Calculated properties

Within DFT-HSE06, Sn2TiSiO8 (space group Immm) (remark: doubtful: it includes the strain energy of another functional's geometry) is found to have a mixing energy relative to SnSiO4 and SnTiO4 in the Cmmm structure of 17.57 meV atom⁻¹.